Calculated properties

Task: estimate the SCAN result for trigonal W3Se2Te4 (P3m1, no. 156).
Answer: directionally averaged hole effective mass (harmonic mean) 0.602 m₀

Q: What does r2SCAN+rVV10 give for HfSn4Se10 (P-3m1)?
A: The directionally averaged hole effective mass (harmonic mean) is 0.315 m₀.

Q: What does DFT (LDA) give for trigonal LaHfNbO6 (P312, no. 149) (remark: doubtful)?
A: The directionally averaged hole effective mass (harmonic mean) is 1.944 m₀.

Task: estimate the TASK result for InGaAl8As4P6 (Pm) (+0.75% biaxial strain in the (001) plane).
Answer: directionally averaged hole effective mass (harmonic mean) 0.335 m₀

Q: What does DFT (LDA) give for Mg4SnSiO8 (P3m1) (-2% uniaxial strain along [1-100])?
A: The directionally averaged hole effective mass (harmonic mean) is 3.347 m₀.

Task: estimate the DFT-PBEsol result for Pb7SSe4Te2 (R-3m) (+0.8% uniaxial strain along [11-20]) (remark: doubtful: the gap is so narrow that the bands may be inverted).
Answer: directionally averaged hole effective mass (harmonic mean) 0.105 m₀

Q: What does PBEsol+D3(BJ) give for triclinic C32H34N2O2S2 (P-1, no. 2) (remark: doubtful: the cell isn't fully relaxed)?
A: The directionally averaged hole effective mass (harmonic mean) is 8.236 m₀.

Task: estimate the DFT (LDA) result for tetragonal CaCdMo2O8 (I-4, no. 82) (keeping the SrCaMo2O8 lattice) (remark: doubtful).
Answer: directionally averaged hole effective mass (harmonic mean) 2.498 m₀

Q: What does GFN1-xTB (tight binding) give for monoclinic WMoSSe3 (Pm, no. 6) (+1.6% axial strain along [010] at fixed cross-section) (remark: doubtful: it relaxed to a cell whose proportions differ from the given one's by over 8%)?
A: The directionally averaged hole effective mass (harmonic mean) is 1.043 m₀, the total energy per atom referenced to zero strain is 2.311 meV/atom and the σ (uniaxial, tension positive) is 2.412 GPa.

Q: What does rVV10 give for triclinic C8H8OS2 (P-1, no. 2) (biaxially strained by +1% in the (001) plane) (remark: doubtful)?
A: The directionally averaged hole effective mass (harmonic mean) is 4.653 m₀.

Q: What does DFT-r2SCAN give for cubic Li6PO5Br (F-43m, no. 216) (ε_biax = +1.5% in the (001) plane, all other strains zero) (remark: doubtful)?
A: The directionally averaged hole effective mass (harmonic mean) is 2.830 m₀.

Task: estimate the DFT-r2SCAN result for orthorhombic Ca2VO4 (Pbam, no. 55) (ferromagnetic).
Answer: directionally averaged hole effective mass (harmonic mean) 2.817 m₀ and largest local spin magnetic moment μ_spin 1.008 μ_B

Task: estimate the DFT-PBEsol result for wurtzite-stannite Cu2ZnGeS4 (Pmn21) (-1.6% uniaxial strain along [010]).
Answer: directionally averaged hole effective mass (harmonic mean) 0.345 m₀, total energy per atom referenced to zero strain 1.485 meV/atom and σ (uniaxial, tension positive) -1.544 GPa

Task: estimate the DFT-PBEsol result for zircon-type HfSiO4 (+0.5% [001] uniaxial strain) (remark: doubtful: two programs disagree under PBEsol).
Answer: directionally averaged hole effective mass (harmonic mean) 2.344 m₀

Task: estimate the TASK result for 9R-ZnS (R3m).
Answer: directionally averaged hole effective mass (harmonic mean) 0.494 m₀
Measurements on ZnS (phase not stated) find a hole mass of 0.59 m_e.

Q: What does r2SCAN+SOC give for hexagonal La2O3 (P-3m1) (+1.5% shear strain between [1-100] and [0001]) (remark: doubtful)?
A: The directionally averaged hole effective mass (harmonic mean) is 1.663 m₀.